HSE06 (partly with r²SCAN force constants) + T-matrix and Boltzmann transport run on beta-Si3N4 (P63/m), H on N's site, 2c (on the threefold axis) N site, charge -2, H relaxed off the site, like an interstitial beside a vacancy, no free-carrier scattering, 1e20 defects/cm³, averaged over directions (remark: the same calculation in r2SCAN missed its lab check on dopants that give free carriers; the defect's scattering is probably a little low; this method makes the pure crystal's conductivity far too high; rough, as an atom is too loosely held to be harmonic) finished: added thermal resistivity at 300 K = 5.7 m K/kW